Computed values

gas-phase formation of SiCl3NHC(CH3)3 and H2 from SiHCl3 and (CH3)3CNH2 by protonolysis by CCSD(T)//ωB97X-D3(BJ) (remark: the same calculation in ωB97M-V missed its lab check on activation energies) → H(TS) − H(separated reactants) at 298 K on the singlet (S = 0) surface 148.2 kJ mol⁻¹
gas-phase reaction ZnCl(NHMe) → ZnHCl + HN=CH2 by ωB97M(2)//PBE0-D3(BJ) (remark: not checked against measurements) → enthalpy of activation, ΔH‡, at T = 298 K for one step 186.9 kJ mol⁻¹
gas-phase reaction GaH2(SiH3) → GaH + SiH4 by PBE0-D3(BJ) (remark: not checked against measurements) → enthalpy of activation, ΔH‡, at T = 298 K for one step 146.2 kJ mol⁻¹, molar entropy of activation for one step at 298 K and 1 bar -16 J/(mol K)
gas-phase reaction InH2F → InH + HF by r²SCAN-D4//PBE0-D3(BJ) (remark: not checked against measurements) → enthalpy of activation, ΔH‡, at T = 298 K for one step 161.5 kJ mol⁻¹
gas-phase reaction As(NMe2)3 + H2O → As(NMe2)2(OH) + HNMe2 by PBE0-D3(BJ) (remark: not checked against measurements; the barrier from the reactants' complex may be much higher) → ΔH^‡ at 298 K for one step, referenced to isolated reactants 66.5 kJ mol⁻¹, ΔS_act at 298 K, 1 bar (one step, reactants at infinite separation) -157 J/(mol K)
the gas-phase reaction Si3H8 → SiH3SiSiH3 + H2 by r²SCAN+rVV10//PBE0-D3(BJ) (remark: the same calculation in ωB97M-V missed its lab check on main-group barriers; the saddle lies below the separated products) → ΔH‡ at 298 K for one step 187.7 kJ mol⁻¹
gas-phase reaction Sb(vinyl)3 → SbH(vinyl)2 + C2H2 by ωB97M-V//PBE0-D3(BJ) (remark: not checked against measurements) → enthalpy of activation, ΔH‡, at T = 298 K for one step 314.0 kJ mol⁻¹, single-step barrier height in Gibbs free energy at 298 K and 1 bar 313 kJ mol⁻¹, single-step barrier height in Gibbs free energy at 500 K and 1 bar 311 kJ mol⁻¹, single-step barrier height in Gibbs free energy at 700 K and 1 bar 308 kJ mol⁻¹
gas-phase reaction AsH2(SH) → AsH + H2S by r²SCAN-D4//PBE0-D3(BJ) (remark: not checked against measurements; the products need a change of spin) → enthalpy of activation, ΔH‡, at T = 298 K for one step 195.3 kJ mol⁻¹
gas-phase reaction CH3CH2SH + Si(OH)3(Si(OH)3) → SiH(OH)3 + Si(OH)3(SCH2CH3), second reactant: a molecular model of an oxygen vacancy, which is an Si-Si bond; surface modeled: silica by PW6B95-D3(BJ)//ωB97X-D3(BJ) (remark: not checked against measurements) → H(TS) − H(separated reactants) at 298 K on the singlet (S = 0) surface 158.6 kJ mol⁻¹
gas-phase reaction Pt(acac)2 → Pt(acac)(CH3) + CH3C(O)CHCO, acac: acetylacetonate by RPBE//PBE0-D3(BJ) (remark: the same calculation in ωB97M-V missed its lab check on main-group barriers; the saddle lies below the separated products; a bond opens before this saddle, over an unknown barrier) → ΔH‡ at 298 K for one step 169.3 kJ mol⁻¹
gas-phase reaction EtCpH → cyclo[C(CHCH3)CHCHCHCH] + H2, EtCpH: 1-ethylcyclopentadiene by r²SCAN+rVV10//PBE0-D3(BJ) (remark: the same calculation in ωB97M-V missed its lab check on main-group barriers) → ΔH‡ at 298 K for one step 363.6 kJ mol⁻¹
the gas-phase reaction Ta(NtBu)(NEt2)3 + SiH4 → Ta(NtBu)H(NEt2)2 + SiH3(NEt2) by PBE0-D3(BJ)//ωB97M-V (remark: not checked against measurements; the saddle lies below the separated products) → ΔH^‡ at 298 K for one step, referenced to isolated reactants 47.8 kJ mol⁻¹